Calculated properties

1. tetragonal MgCdGe2As4 in I-4, +1% uniaxial deformation along [100]: PET-OMat-S (machine-learned potential) minimum optical phonon frequency ω_min at the Γ point (imaginary modes negative) 50.73 cm⁻¹
2. rhombohedral Ti2Pt2SnSi in R3m: TASK theoretical minimum direct band gap 1.443 eV
3. cubic Au3SbSe4 in P-43m: HSE (remark: without LO-TO splitting) maximum zone-center phonon frequency (no LO-TO splitting) 149 cm⁻¹
4. trigonal NaPbIrH6 in P3m1: GGA-PBEsol low-frequency dielectric constant 25